Computed values

Compound; Space group; Case; Theory; E_f [eV]
GeSi3O8; Cmmm; neutral Ge-on-Si antisite (site 1 of 2), 48-atom cell, from the pure elements; SevenNet-0+D3(BJ) (machine-learned potential); 3.26
trigonal In4PAs2Sb; P3m1, No. 156; neutral Sb_As (site 1 of 2), 32-atom supercell, elemental reference states; DFT-PBEsol; 0.40